{"compound": "tetragonal Ag₂CdGeTe₄", "space_group": "I4̄", "system": "neutral Cd-on-Ge antisite defect, 32-atom simulation cell, with respect to the elemental phases", "method": "DFT (PBEsol)", "formation energy E_f [eV]": 0.09}
{"compound": "tetragonal Sr₂Pt₄Zn₃Al", "space_group": "P4̄m2", "system": "neutral Zn-on-Pt antisite defect (site 1 of 3), 40-atom simulation cell, with respect to the elemental phases", "method": "mBEEF", "remark": "doubtful: it includes the strain energy of another functional's geometry", "formation energy E_f [eV]": 1.25}
{"compound": "monoclinic LiSc₂RuO₆", "space_group": "P2₁/c", "system": "neutral O-site vacancy (site 2 of 3), 40-atom simulation cell, with respect to the elemental phases", "method": "HSE06 hybrid DFT", "remark": "not the ground state; doubtful: it includes the strain energy of another functional's geometry", "formation energy E_f [eV]": 3.19}
{"compound": "tetragonal Li₄NpO₅", "space_group": "I4/m", "system": "neutral O-site vacancy (next to 4 Li and 2 Np), 30-atom simulation cell, with respect to the elemental phases", "method": "DFT (PBEsol)", "remark": "doubtful", "formation energy E_f [eV]": 5.21}
{"compound": "trigonal W₂MoVTe₈", "space_group": "P3m1", "system": "neutral W-site vacancy (site 1 of 2), 36-atom simulation cell, with respect to the elemental phases", "method": "r2SCAN meta-GGA", "remark": "doubtful: it includes the strain energy of another functional's geometry", "formation energy E_f [eV]": 3.10}
{"compound": "tetragonal La₂Pd₄BiSb₃", "space_group": "P4̄m2", "system": "neutral Pd-on-Sb antisite defect (5-fold site), 30-atom simulation cell, with respect to the elemental phases", "method": "r2SCAN+D3(BJ)-ATM", "formation energy E_f [eV]": 2.23}
{"compound": "monoclinic CaAg₆In₆", "space_group": "C2/m", "system": "neutral interstitial C, 26-atom simulation cell, with respect to the elemental phases", "method": "DFT-LDA", "remark": "doubtful: it includes the strain energy of another functional's geometry", "formation energy E_f [eV]": 3.34}
{"compound": "orthorhombic RbTbCdTe₃", "space_group": "Cmcm", "system": "neutral Te-site vacancy (4-fold site), 36-atom simulation cell, with respect to the elemental phases", "method": "PET-OMat-S (machine-learned potential)", "remark": "not the ground state", "formation energy E_f [eV]": 1.92}
{"compound": "NiSbAs", "space_group": "Pmn21", "system": "neutral Ni-on-As antisite, 24-atom cell, from the pure elements", "method": "SOGGA", "remark": "doubtful: it includes the strain energy of another functional's geometry", "formation energy E_f [eV]": 1.80}
{"compound": "monoclinic Rb₂Ti₆O₁₃", "space_group": "C2/m", "system": "neutral O-site vacancy (site 3 of 7), 42-atom simulation cell, with respect to the elemental phases", "method": "SOGGA", "remark": "doubtful: it includes the strain energy of another functional's geometry", "formation energy E_f [eV]": 5.76}
{"compound": "trigonal MgCd₂Se₂Te", "space_group": "P3m1", "system": "neutral interstitial Te, 24-atom simulation cell, with respect to the elemental phases", "method": "HSE06 hybrid DFT", "remark": "doubtful: it includes the strain energy of another functional's geometry", "formation energy E_f [eV]": 2.22}
{"compound": "trigonal Sn₂GeSi", "space_group": "P3̄m1", "system": "neutral Ge-on-Sn antisite defect (next to 1 Ge and 3 Sn), 32-atom simulation cell, with respect to the elemental phases", "method": "DFT (PBEsol)", "formation energy E_f [eV]": -0.20}
{"compound": "SrLaCuTe3", "space_group": "P-1", "system": "neutral Cu-on-La antisite, 36-atom cell, from the pure elements", "method": "DFT (PBEsol)", "formation energy E_f [eV]": 5.35}
{"compound": "hexagonal Ni₂Zn₃Sn₂", "space_group": "P6₃/mmc", "system": "neutral Ni-site vacancy (8-fold site), 42-atom simulation cell, with respect to the elemental phases", "method": "r2SCAN meta-GGA", "formation energy E_f [eV]": 1.34}
{"compound": "Hf2ZrAl", "space_group": "P4/mmm", "system": "neutral Zr vacancy, 32-atom cell, from the pure elements", "method": "optPBE-vdW", "remark": "doubtful: it includes the strain energy of another functional's geometry", "formation energy E_f [eV]": 2.10}
{"compound": "orthorhombic Si₄C₃Ge", "space_group": "Pmn2₁", "system": "neutral Ge-site vacancy, 32-atom simulation cell, with respect to the elemental phases", "method": "optB88-vdW", "remark": "doubtful: it includes the strain energy of another functional's geometry", "formation energy E_f [eV]": -0.17}
{"compound": "AsSeCl", "system": "neutral Se-on-Cl antisite in a sheet, 36-atom cell, from the pure elements", "method": "SevenNet-0+D3(BJ) (machine-learned potential)", "remark": "doubtful: it relaxed to a cell whose proportions differ from the given one's by over 8%", "formation energy E_f [eV]": 0.82}
{"compound": "orthorhombic La₂Ir₃CuAl₄", "space_group": "C222", "system": "neutral interstitial Al, 30-atom simulation cell, with respect to the elemental phases", "method": "HSE06 hybrid DFT", "remark": "doubtful: it includes the strain energy of another functional's geometry", "formation energy E_f [eV]": 1.23}
{"compound": "trigonal La₃Bi₂Te", "space_group": "P3̄m1", "system": "neutral Bi-on-Te antisite defect, 24-atom simulation cell, with respect to the elemental phases", "method": "HSE06 hybrid DFT", "remark": "doubtful: it includes the strain energy of another functional's geometry", "formation energy E_f [eV]": 0.93}
{"compound": "In3GaAl4Sb8", "space_group": "Pm", "system": "neutral Sb-on-In antisite (site 2 of 3), 32-atom cell, from the pure elements", "method": "SevenNet-0+D3(BJ) (machine-learned potential)", "formation energy E_f [eV]": 0.79}
{"compound": "triclinic InAl₃B₂P₆", "space_group": "P1", "system": "neutral Al-site vacancy (site 2 of 3), 24-atom simulation cell, with respect to the elemental phases", "method": "r2SCAN meta-GGA", "remark": "doubtful: the cell, or its vacuum, may be too small for this result", "formation energy E_f [eV]": 3.18}
{"compound": "monoclinic In₆NAs₅", "space_group": "Cm", "system": "neutral interstitial H, 36-atom simulation cell, with respect to the elemental phases", "method": "r2SCAN+SOC", "remark": "doubtful: it includes the strain energy of another functional's geometry", "formation energy E_f [eV]": 0.28}
{"compound": "cubic ScHf₆N₈", "space_group": "Fm3̄m", "system": "neutral interstitial B, 60-atom simulation cell, with respect to the elemental phases", "method": "WC", "remark": "doubtful: it includes the strain energy of another functional's geometry", "formation energy E_f [eV]": 0.44}
{"compound": "trigonal SnGeSi₄", "space_group": "P3m1", "system": "neutral Ge-site vacancy (next to 1 Ge and 3 Si), 36-atom simulation cell, with respect to the elemental phases", "method": "r2SCAN+SOC", "remark": "doubtful: it includes the strain energy of another functional's geometry", "formation energy E_f [eV]": 0.89}